DFT results

PBEsol ΔSCF on r2SCAN+rVV10 geometries run on hydroxylated α-Al2O3(0001) surface with 15.3 bridging OH groups per nm², surface Al atom (bonded to 5 O; 1.4 Å below the adsorbate-free surface's top heavy atom) beside intact adsorbed AlMe, coverage 0.73 × 10¹⁴ cm⁻² (remark: its lab check passed, but had no case like this; its calibration, in a metal, may not carry over; at best metastable, as a reacted form is lower; a bond of the surface opens) finished: core-level Al 2p3/2 binding energy (from the vacuum level of the adsorbate-free surface, calibrated to one measured line) = 77.68 eV